We ran r²SCAN+SOC on tetragonal CrN in I4/mmm, tetragonal (-2% biaxial strain parallel to (110)) and found that its net moment is 0.00 μB/atom.
We ran N12-SX on orthorhombic AlMg₂Si₂ in Immm, orthorhombic (+1.6% [010] uniaxial strain) and found that its theoretical band gap is 0.00 eV.
When tetragonal AlCo₄Ti₅ in P4/mmm, tetragonal (-3% biaxial strain parallel to (110)) is calculated with PBEsol (remark: doubtful), the density of states within about 0.2 eV of the Fermi level is 1.111 states/eV per atom and the energy relative to the unstrained cell is 19.23 meV/atom.
We ran r²SCAN on tetragonal TiRu₄Ta₃ in I4/mmm, tetragonal and found that its elastic constant C33 is 358.6 GPa, its elastic constant C44 is 88.81 GPa, its Poisson's ratio (Hill average) is 0.336, its longitudinal speed of sound in a polycrystal is 5.376 km/s, its transverse speed of sound in a polycrystal is 2.670 km/s and its elastic Debye temperature is 358.6 K.
We ran HSE06+D3(BJ) on orthorhombic C₂H₆Cl₅TaTe in Cmc2₁, orthorhombic and found that its theoretical smallest direct gap is 2.740 eV.
When FeB-type MnB in Pnma (+0.75% uniaxial strain along [010]) is calculated with optPBE-vdW, the net moment is 0.87 μB/atom. Experiment gives unstrained MnB (Pnma) a saturation moment per atom of 0.96 μB (0 K).
We ran r²SCAN+D3(BJ) on monoclinic C₆H₄S₄ in P2₁/c, monoclinic (pressure: 6 GPa) and found that its hole mass (harmonic mean over directions) is 1.368 m_e.
When Ti5WRu4 in P4/mmm (at 2 GPa) is calculated with r²SCAN, the density of states within about 0.2 eV of the Fermi level is 0.407 states/eV per atom.
When monoclinic ordered AlSnTe₀.₅Se₀.₅ in P2/m, monoclinic is calculated with rev-vdW-DF2, the volume is 30.8 Å³/atom.
We ran MS0 on rhombohedral NiBaTe₂O₈ in R-3, rhombohedral and found that its mean electron mass is 0.46 m_e.
We ran MACE-MPA-0 (machine-learned potential) on tetragonal In₂Cu₂PtCoZr₂ in P-4m2, tetragonal (in the Zr₂CoPtCu₂Al₂ lattice) and found that its bulk modulus is 236 GPa.
When cubic Cu₇Nb in Fm-3m, cubic (in the NbCo₇ lattice) is calculated with OFR2, the theoretical band gap is 0.00 eV.
When MnPd5Bi in P4/mmm (spins up-up-down) is calculated with GAM, the largest spin moment on one atom is 4.294 μB.
When trigonal Ni₄Co₅Rh in P3m1, trigonal (-1.5% biaxial strain parallel to (0001)) is calculated with MACE-MPA-0 (machine-learned potential), the volume is 11.1 Å³/atom.
When rhombohedral SbScO₃ in R3m, rhombohedral is calculated with vdW-DF-cx+U+SOC, the theoretical smallest direct gap is 3.623 eV.
We ran HSE06 on tetragonal ordered Cs₀.₂₅K₀.₂₅Na₀.₅MgP in I4mm, tetragonal and found that its mean electron mass is 0.22 m_e.